crystal & system & theory & remark & thermochemical threshold Eth(0 K) [eV] \\
\hline
gas-phase dissociative ionization e⁻ + SiF3(NEt2) → SiF2(NEt2) + F⁺ + 2 e⁻ & - & B2GP-PLYP-D3(BJ)//ωB97X-D3(BJ) & not checked against measurements & 24.30 \\
the gas-phase dissociative ionization e⁻ + In(O2CH)2 → In(O2CH) + O2CH⁺ (rearranged) + 2 e⁻ & - & CCSD(T)//ωB97X-D3(BJ) & not checked against measurements & 9.70 \\
gas-phase electron-impact dissociative ionization e + CCl2I2 → CCl2I⁺ + I + 2e & - & PBE0-D3(BJ)//ωB97X-D3(BJ) & - & 9.34 \\
gas-phase dissociative ionization e⁻ + HfBr(NMe2) → HfBr + NMe2⁺ + 2 e⁻ & - & B2GP-PLYP-D3(BJ)//ωB97X-D3(BJ) & not checked against measurements; the spin-orbit correction may lower a closed shell slightly too much; spin-contaminated; a ground state's spin is unsure; the ion is taken intact, though it has a lower isomer & 13.08 \\
gas-phase electron-impact dissociative ionization e + TiClBr2 → TiClBr⁺ + Br + 2e & - & ωB97M-V//ωB97X-D3(BJ) & not checked against measurements & 11.71 \\
the gas-phase dissociative ionization e⁻ + PCl2(OiPr) → PCl2⁺ + OiPr + 2 e⁻ & - & PBE0-D3(BJ)//ωB97X-D3(BJ) & not checked against measurements & 12.32 \\
O2CH⁻ formation via the gas-phase ion-pair process Ga(O2CH) + e → O2CH⁻ + Ga⁺ + e & - & CCSD(T)//ωB97X-D3(BJ) & not checked against measurements & 7.29 \\
gas-phase dissociative ionization e⁻ + NEt2 → NEt⁺ (rearranged) + C2H5 + 2 e⁻ & parent molecule: diethylaminyl radical & r2SCAN-D4//ωB97X-D3(BJ) & not checked against measurements & 9.78 \\
dissociation of an isolated MoO2Cl2(AsH3) molecule into MoO2Cl(AsH3) and Cl⁻ upon capture of a free electron & - & ωB97M-V//ωB97X-D3(BJ) & not checked against measurements & -0.33 \\
the gas-phase dissociative electron attachment e⁻ + SiF3(OPh) → SiF3 + OPh⁻ & - & B2GP-PLYP-D3(BJ)//ωB97X-D3(BJ) & not checked against measurements & 2.32 \\
gas-phase electron-impact dissociative ionization e + GeCl2Br2 → GeCl2Br⁺ + Br + 2e & - & ωB97M-V//ωB97X-D3(BJ) & not checked against measurements & 11.41 \\
gas-phase dissociative electron attachment e⁻ + ZnCpMe → ZnCp⁻ + CH3 & - & PBE0-D3(BJ)//ωB97X-D3(BJ) & not checked against measurements & 1.19 \\
gas-phase dissociative ionization e⁻ + SbMe2(NHMe) → SbMe(NHMe)⁺ + CH3 + 2 e⁻ & - & CCSD(T)//ωB97X-D3(BJ) & not checked against measurements & 8.96 \\
gas-phase EI fragmentation pathway SbFCl2 + e⁻ → SbCl2 + F⁺ + 2e⁻ & - & PBE0-D3(BJ)//ωB97X-D3(BJ) & not checked against measurements & 21.91 \\
the gas-phase ion-pair formation e⁻ + SnCl(OEt) → Sn(OEt)⁺ + Cl⁻ + e⁻ & - & B2GP-PLYP-D3(BJ)//ωB97X-D3(BJ) & not checked against measurements & 6.93 \\
dissociation of an isolated InCl(OH2) molecule into In(OH2) and Cl⁻ upon capture of a free electron & - & B2GP-PLYP-D3(BJ)//ωB97X-D3(BJ) & not checked against measurements & 1.12 \\
gas-phase dissociative ionization e⁻ + Te(SiMe3) → Te + SiMe3⁺ + 2 e⁻ & - & B2GP-PLYP-D3(BJ)//ωB97X-D3(BJ) & not checked against measurements & 9.08 \\
gas-phase dissociative electron attachment e⁻ + HfCp2(OMe) → HfCp2⁻ + OCH3 & - & ωB97M-V//ωB97X-D3(BJ) & not checked against measurements & 4.97 \\
gas-phase EI fragmentation pathway CH2ClBr + e⁻ → CH2Br + Cl⁺ + 2e⁻ & - & r2SCAN-D4//ωB97X-D3(BJ) & - & 16.25 \\
gas-phase dissociative electron attachment e⁻ + Si(allyl)Cl3 → SiCl3 + allyl⁻ & - & PBE0-D3(BJ)//ωB97X-D3(BJ) & not checked against measurements & 2.71 \\
gas-phase EI fragmentation pathway CH2SH + e⁻ → HSCH + H⁺ + 2e⁻ & parent molecule: sulfanylmethyl radical & r2SCAN-D4//ωB97X-D3(BJ) & not checked against measurements & 17.53 \\
free-electron attachment to gas-phase Ag(CO) producing the atomic silver anion and neutral CO & - & PBE0-D3(BJ)//ωB97X-D3(BJ) & not checked against measurements & -1.01 \\
the gas-phase ion-pair formation e⁻ + S(OH)2 → S(OH)⁺ + OH⁻ + e⁻ & - & PBE0-D3(BJ)//ωB97X-D3(BJ) & not checked against measurements & 10.86 \\
gas-phase dissociative electron attachment e⁻ + BMeEt → BMe + C2H5⁻ & - & r2SCAN-D4//ωB97X-D3(BJ) & not checked against measurements & 3.68 \\